1. reactant complex of the gas-phase abstraction Ni(Me-amd)2 + H → Ni(CH3NC(CH3)NCH2)(Me-amd) + H2, doublet; Me-amd: N,N'-dimethylacetamidinate: r2SCAN-D4//ωB97X-D3(BJ) (remark: not checked against measurements) enthalpy change from the free reactants at 298 K -135.3 kJ/mol
2. first intermediate in the aqueous cleavage of the Si-Si bond of SiH3-SiH3 (a cluster model of silicon) by F⁻, 2 further explicit waters, etchant at 1 mol/L, associative path; at this point: adduct: B3LYP-D4/C-PCM internuclear distance of the scissile Si–Si bond to the leaving group 2.349 Å, new Si–F bond length 1.940 Å, angle of the new bond relative to the bond to the leaving group 90 deg
3. clean TiN(100) surface, surface N atom (bonded to 5 Ti, and to Si of the adsorbate; 0.3 Å above the adsorbate-free surface's top heavy atom) beside intact adsorbed SiMeCl3, coverage = 0.86/nm2: r2SCAN ΔSCF on r2SCAN+rVV10 geometries (remark: its lab check passed, but had no case like this; at best metastable, as a reacted form is lower) N 1s BE (vs. EF, one-point calibration to experiment) 397.63 eV, N 1s binding energy shift relative to the substrate peak 0.41 eV, N 1s XPS shift due to initial-state effects, measured from the substrate's own peak 0.07 eV, final-state relaxation term in BE(N 1s) − BE(substrate N 1s) 0.34 eV
4. MoBr4 adsorbed at 4.0 N(CH3)2 nm⁻² precoverage on the Si-terminated tetragonal MoSi2(112) surface, in-plane cell area 1.24 nm²: rev-vdW-DF2 (remark: this method missed its lab check on clean surfaces; an adsorbed state may be short-lived) energy of adsorption (negative = exothermic) -0.53 eV
5. outward diffusion of F at the Mo(111) surface, 1.9 F atoms/nm², from its most stable site 2.15 to 4.3 Å deep to that up to 2.15 Å deep: BEEF-vdW + harmonic transition-state theory on rescaled rev-vdW-DF2 geometries and vibrations (remark: not checked against measurements) log₁₀ rate constant (s⁻¹) at 200 °C 9.5, log₁₀ rate constant (s⁻¹) at 300 °C 10.1, log₁₀ rate constant (s⁻¹) at 400 °C 10.6
6. SiO2(101) (α-cristobalite, 4.9 single silanols/nm²), band of the Si-O stretch of O bonded to Ga and Si (mixed with the Ga-O stretch of O bonded to Ga and Si; one mode per cell) at the reacting site before the step Ga-O-H* + HfCl4 → Ga-O-HfCl3* + HCl (earlier: GaMe3 binds at O-H and loses Me as CH4, then H2O replaces the grafted group's Me with OH, releasing CH4 (twice)), in-plane cell area of 1.6 nm²: rev-vdW-DF2 (remark: not checked against measurements) IIR per cell (E ⊥ surface) 160 km/mol
7. cubic ordered AlSb0.75As0.25 (space group P-43m), gold-for-aluminum substitution (AuAl), alloy with an ordered atomic arrangement: DFT-HSE06 0–0 transition energy for hole capture starting from charge state -2 0.89 eV, relaxation energy for hole capture in charge state -2 0.12 eV, avg. phonon energy (h⁺ capture at q = -2) 27 meV, lower bound to the Huang-Rhys S factor for hole capture at a centre in charge state -2 4.5, classical barrier for nonradiative hole capture in charge state -2 1.23 eV, free-to-bound emission peak (radiative hole capture, initial q = -2) 0.77 eV
8. amorphous In-Ga-Zn oxide (In:Ga:Zn = 3:1:1), 14 Ga atoms, defect-free, quenched sample 8: DFT-r2SCAN (remark: not checked against measurements; a learned potential made the glass) site-averaged Ga 1s binding energy shift ΔEB neglecting final-state effects for the 8 atoms with a first coordination shell of 4 O, relative to the overall Ga average 0.05 eV, site-averaged Ga 1s binding energy shift ΔEB neglecting final-state effects for the 5 atoms with a first coordination shell of 5 O, relative to the overall Ga average -0.01 eV
9. interfacial diffusion of Ar at the Rh(111)/α-Al2O3(0001) coincidence interface with Al termination, 3:1 coincidence cell, rotation angle 30°, Al2O3 strained by -2.2% and -2.2%: DFT-PBEsol (remark: the same calculation in r2SCAN missed its lab check; an idealized interface; the cell's two interfaces act on each other across the thin layer) Ar–V pair migration energy along [-101] (Rh sites) 2.51 eV, Ar–V pair migration energy along [1-21] (Rh sites) 2.51 eV
10. the aqueous cleavage of the Si-O bond of Si(CH3)(OH)2-OH (a cluster model of a low-k organosilicate) by acid hydrolysis with H3O⁺, 3 further explicit waters, etchant at 1 mol/L, associative path: PBE0-D3(BJ)/SMD//B3LYP-D4 (remark: this method missed its lab check; the change with temperature is unreliable; probably too high, as the hydronium must stay beside the bond) log10(k_Eyring/s⁻¹) per bond at 80 °C with 1 mol/L etchant -0.7, log10(k_Eyring/s⁻¹) per bond at 160 °C with 1 mol/L etchant 0.0
11. an intermediate of the gas-phase ligand exchange VOCl3 + AlH(CH3)2 → VH(O)Cl2 + Al(CH3)2Cl, singlet, with both the old and the new bonds, off the path: ωB97M-V//ωB97X-D3(BJ) (remark: not checked against measurements) enthalpy change from the free reactants at 298 K -102.4 kJ/mol
12. 4H-SiC (space group P63mc), Be on Si's site next to interstitial O, 4H polytype, charge 0, Cs symmetry, atom: the defect's O, with 1 Be and 2 C as neighbours: DFT-r2SCAN on-site IFC along the stiffest principal axis (rest of the lattice fixed) 34.7 eV/Å², intermediate principal value of the onsite force-constant tensor Φii (all other atoms clamped) 13.4 eV/Å², smallest eigenvalue of the on-site force-constant matrix with all other atoms held fixed 4.39 eV/Å²